r²SCAN gives Mg2RuZn6 in C2/m a unscreened plasma energy of free electrons of 3.79 eV, a least unscreened plasma energy over polarisations of 3.24 eV, a lowest plasmon of 13.13 eV, a plasmonic quality −ε1/ε2 at 633 nm of 0.19, a sunlight absorbed by an opaque piece of 36 % and a daylight through a 10 nm film of 19 %.
r²SCAN gives cubic Hf3Ag in Pm-3n a unscreened plasma energy of free electrons of 4.05 eV, a lowest plasmon of 15.63 eV, a plasmonic quality −ε1/ε2 at 633 nm of 0.46, a sunlight absorbed by an opaque piece of 35 %, a daylight through a 10 nm film of 19 % and a mean interband ε2 from 800 to 2500 nm of 40.
r²SCAN predicts that tetragonal CoPt4Be in P4/mmm has a unscreened plasma energy of free electrons of 6.87 eV, a least unscreened plasma energy over polarisations of 5.23 eV, a plasmonic quality −ε1/ε2 at 633 nm of 0.58, a sunlight absorbed by an opaque piece of 28 %, a daylight through a 10 nm film of 20 % and a width of hyperbolic range of 0.00 eV.
r²SCAN gives monoclinic Zr4ON in C2/c a unscreened plasma energy of free electrons of 3.28 eV, a least unscreened plasma energy over polarisations of 2.44 eV, a lowest plasmon of 15.43 eV, a plasmonic quality −ε1/ε2 at 633 nm of 0.02, a sunlight absorbed by an opaque piece of 42 % and a daylight through a 10 nm film of 25 %.
r²SCAN gives orthorhombic Ca2Rh2Ge in Fdd2 a unscreened plasma energy of free electrons of 2.79 eV, a least unscreened plasma energy over polarisations of 2.04 eV, a lowest plasmon of 10.59 eV, a plasmonic quality −ε1/ε2 at 633 nm of 0.01, a sunlight absorbed by an opaque piece of 48 % and a daylight through a 10 nm film of 33 %.
r²SCAN gives V5Mo4Mn in P4/mmm a unscreened plasma energy of free electrons of 5.66 eV, a least unscreened plasma energy over polarisations of 4.21 eV, a lowest plasmon of 11.32 eV, a plasmonic quality −ε1/ε2 at 633 nm of 0.01, a sunlight absorbed by an opaque piece of 35 % and a daylight through a 10 nm film of 15 %.
r²SCAN gives PaFeSi in Cmcm a unscreened plasma energy of free electrons of 3.47 eV, a least unscreened plasma energy over polarisations of 3.06 eV, a lowest plasmon of 17.61 eV, a sunlight absorbed by an opaque piece of 43 %, a daylight through a 10 nm film of 18 % and a width of hyperbolic range of 0.00 eV.
r²SCAN gives tetragonal MgPd2Au in P4/mmm a unscreened plasma energy of free electrons of 6.10 eV, a least unscreened plasma energy over polarisations of 5.82 eV, a plasmonic quality −ε1/ε2 at 633 nm of 0.19, a sunlight absorbed by an opaque piece of 38 %, a daylight through a 10 nm film of 23 % and a width of hyperbolic range of 0.00 eV.
r²SCAN predicts that SrNiSi in P21/c has a unscreened plasma energy of free electrons of 2.40 eV, a least unscreened plasma energy over polarisations of 1.75 eV, a lowest plasmon of 12.92 eV, a sunlight absorbed by an opaque piece of 49 %, a daylight through a 10 nm film of 35 % and a width of hyperbolic range of 0.00 eV.
r²SCAN gives orthorhombic Zr2Rh3Si4 in Cmce a unscreened plasma energy of free electrons of 3.14 eV, a least unscreened plasma energy over polarisations of 2.62 eV, a lowest plasmon of 19.80 eV, a sunlight absorbed by an opaque piece of 47 %, a daylight through a 10 nm film of 26 % and a width of hyperbolic range of 0.00 eV.
r²SCAN gives hexagonal LaPd2Pt3 in P6/mmm a unscreened plasma energy of free electrons of 4.69 eV, a least unscreened plasma energy over polarisations of 4.40 eV, a lowest plasmon of 6.65 eV, a plasmonic quality −ε1/ε2 at 633 nm of 0.29, a sunlight absorbed by an opaque piece of 37 % and a daylight through a 10 nm film of 19 %.
r²SCAN predicts that Ni6SbTe2 in I4mm has a unscreened plasma energy of free electrons of 3.75 eV, a least unscreened plasma energy over polarisations of 1.70 eV, a lowest plasmon of 17.07 eV, a plasmonic quality −ε1/ε2 at 633 nm of 0.48, a sunlight absorbed by an opaque piece of 40 % and a daylight through a 10 nm film of 38 %.